[r2SCAN+rVV10] P63/mmc TlInS2(10-12) on Pm-3m SrTiO3(100), fit 3: interface separation energy = 0.728 J/m2, minimum interfacial distance = 2.61 Å, dipole-induced potential shift at the interface = 0.0983 eV
[r2SCAN+rVV10] F-43m GaN(111)A on Pbam Ca2SnO4(010): interface separation energy = 2.49 J/m2, minimum interfacial distance = 1.86 Å, dipole-induced potential shift at the interface = 0.810 eV